Crystal, Space group, Functional, Remark, "E_mix (ref. CaLaIr4P4 and CaLaIr4As4, both P4/mmm) [meV per atom]"
Ca2La2Ir8As7P, I4mm, DFT (r2SCAN), doubtful: the cell and its end members may not have kept one structure, -4.386